Computed values

clean Si(100)-p(2×2) with buckled dimers, surface Si atom (bonded to 3 Si, and to O of the adsorbate; 0.4 Å below the adsorbate-free surface's top heavy atom) beside intact adsorbed EtCOOH, surface coverage 0.85 nm⁻² by PBEsol ΔSCF on r2SCAN+rVV10 geometries -> BE(Si 2p3/2) relative to E_vac of the surface prior to adsorption (single-line experimental calibration) 104.72 eV, ΔBE(Si 2p3/2) vs. the substrate peak 0.38 eV
zinc-blende SiGe, V_{Si}–C_{Si} complex, an ordered alloy, charge -1, spin 1/2, about Cs symmetry, nucleus: Si with 4 Ge at 2.40 to 2.45 Å, 4.33 Å from the atom with the most spin, mean of 2 alike by HSE (remark: the ground state is unsure; may be spin-contaminated) -> net spin within the atom's Voronoi cell 0.042 electrons, l = 0 projected spin population in the atom's PAW sphere 0.003 electrons, integrated p spin density inside the atomic PAW sphere 0.014 electrons, d-orbital spin population in the atom's PAW sphere 0.001 electrons
AsGaIn≡As• centre near the interface of Al2O3 on As-terminated In0.5Ga0.5As(001), 1.3 Å into the In0.5Ga0.5As from interface 1, the upper As-terminated (001) face of In0.5Ga0.5As against Al2O3, total charge 0, reaction: As-H → bare As + H in a nearby bond by HISS (remark: one path at one site in one model; the bonds that change differ from those named; a higher saddle may be missing; not checked against measurements) -> forward reaction barrier 1.34 eV, reverse energy barrier 0.81 eV
gas-phase reaction MoOBr3 → MoOBr2 + Br by a collision-limit estimate on ωB97M-V//PBE0-D3(BJ) (remark: not checked against measurements) -> log10 of the upper-bound first-order rate constant (s⁻¹) in the high-pressure limit at 200 °C -10.5, log10 of the upper-bound first-order rate constant (s⁻¹) in the high-pressure limit at 300 °C -5.8, log10 of the upper-bound first-order rate constant (s⁻¹) in the high-pressure limit at 400 °C -2.4
TiSi2 in Fddd, interstitial Ni by r²SCAN -> Ni Bader charge -2.03 e, local magnetic moment on Ni 0.0 Bohr magnetons, relaxation volume 15.8 Å³, minimum Ni-Si distance 2.06 Å, minimum Ni-Ti distance 2.55 Å
vacancy of P in free-standing monolayer phosphorene by HSE (remark: depends on the cell's size; such values missed their lab check) -> (+1/0) thermodynamic transition level above the valence band edge -0.21 eV, (+1/0) thermodynamic transition level below the conduction band edge 1.81 eV, ε(+1/0) − E_vac -5.67 eV
gaseous GaMe2(OCH2CF3), name: dimethyl(2,2,2-trifluoroethoxo)gallium by ωB97M-V//ωB97X-D3(BJ) (remark: not checked against measurements) -> ionization energy without geometry relaxation 10.10 eV, adiabatic IP 9.08 eV, adiabatic electron affinity 0.30 eV, vertical detachment energy of the anion 1.39 eV
anatase TiO2 with 2 Ti replaced by Ge in a supercell of 8 formula units, single quasirandom atomic arrangement, relaxed to σij = 0 by HSE06 on r2SCAN+rVV10 geometries (remark: the same calculation in r2SCAN+rVV10 missed its lab check; these methods wrongly put other TiO2 phases below rutile) -> ΔE vs. rutile -49.5 meV per formula unit
substitutional Al on the B site (Al_B) in freestanding monolayer h-BN by HSE (remark: depends on the cell's size; not checked against measurements) -> formation energy when neutral (from fcc Al and α-B) 2.73 eV
amorphous phase of In-Ga-Zn-O with 2:1:3 cation stoichiometry, Zn atom (bonded to 4 O; 3.85 Å from the defect) at an O vacancy (charge +2; the missing O was bonded to 1 In, 1 Ga and 2 Zn; nearest metals Zn at 2.1 Å, Zn at 2.1 Å, In at 2.4 Å, Ga at 2.6 Å and In at 3.0 Å) by r²SCAN (remark: such values missed their lab check; a learned potential made the glass) -> QCC C_Q for Zn-67 8.8 MHz, η (EFG) 0.57
a free-standing (111) film of 8 cation layers cut from monoclinic (P21/c) ZrO2, with 4 × (O replaced by 2 F) on each face per 49 Å² cell by r2SCAN+rVV10 (remark: not checked against measurements) -> mean bond length of F bound to 3 cations (inside the film) 2.29 Å, mean Bader charge of F bound to 3 cations (inside the film) -0.80 e
AlN with dual cation substitution by Ca (25%) and Ti (25%) in the layered-hexagonal (h-BN-type) phase, layers held planar, zero pressure, one Al24Ca12Ti12N48 SQS by HSE06 on r2SCAN+rVV10 geometries (remark: not checked against measurements) -> energy relative to the wurtzite phase 145.2 meV per formula unit